Calculated properties

* CaZnAl (Imm2), (100) surface, t_film = 4.5 Å: SevenNet-l3i5 (machine-learned potential) surface formation energy 0.72 J/m²